{"formula": "HfZrTi2O8", "sg": "Cm", "case": "-0.8% biaxial strain in the (001) plane", "xc": "hybrid DFT (HSE06)", "computed minimum vertical band gap [eV]": 4.543}